DFT results

Compound & Symmetry & Theory & Average electron effective mass [m_0] \\
\hline
La$_{4}$Bi$_{2}$O$_{9}$ & P1, #1 & r²SCAN & 1.60 \\
SrCuTeO$_{6}$ & P312, #149 & r²SCAN & 7.70 \\
SbP$_{5}$O$_{14}$ & Pnma, #62 & r²SCAN & 2.50 \\
K$_{3}$SiH$_{7}$ & C2/m, #12 & r²SCAN & 0.71 \\
Cu2SO4 & C2/c & r²SCAN & 0.77 \\
Sr$_{2}$LuCrO$_{6}$ & C2/m, #12 & r2SCAN+U & 1.50 \\
Rb3NaCu2P2 & Pm & r2SCAN+rVV10 & 0.45 \\
Tl3Ba2PaS6 & C2/m & r2SCAN+rVV10 & 18.00 \\
Tl2NpO4 & I4/mmm & r²SCAN & 2.10 \\
KLiCoO3 & Cmcm & r2SCAN+U & 1.30 \\
La2AuInSe5 & Cmc21 & r2SCAN+rVV10 & 0.31 \\
V(C$_{4}$O$_{4}$)F·2H$_{2}$O & P2$_{1}$/c, #14 & r2SCAN+U+rVV10 & 35.00 \\
Ca2Sn & Pnma & r²SCAN & 0.29 \\
CaPd$_{3}$O$_{4}$ & Pm$\bar{3}$n, #223 & HSE06 + SOC & 0.50 \\
RbCeS$_{2}$ & R$\bar{3}$m, #166 & r2SCAN+rVV10 & 2.40 \\
Mg4SnGe & P4/mmm & r²SCAN & 0.22 \\